DFT results

## SiC in P63mc, 6H polytype, [0001] uniaxial tension, all other stress components zero
DFT-r2SCAN results
distance between the Si-C neighbours that the load stretches most (at 0% tensile strain): 1.893 Å
distance between the Si-C neighbours that the load stretches most (at 1% tensile strain): 1.908 Å
distance between the Si-C neighbours that the load stretches most (at 2.5% tensile strain): 1.931 Å
distance between the Si-C neighbours that the load stretches most (at 5% tensile strain): 1.976 Å
distance between the Si-C neighbours that the load stretches most (at 7.5% tensile strain): 2.025 Å
distance between the Si-C neighbours that the load stretches most (at 10% tensile strain): 2.083 Å